First-principles data

1. Ba2RuZnO6 (Fm-3m): r2SCAN+D3(BJ)-ATM (remark: not the ground state) magnetic moment per atom 0.20 μB/atom
2. Y2Pd5Si2 (P4/mmm): HSE06 hybrid DFT heat of formation -1.12 eV per atom